Calculated properties

Q: What does PET-OMAD-S (machine-learned potential) give for BaSrAlNbO6 (F-43m)?
A: The volume is 12.1 Å³/atom.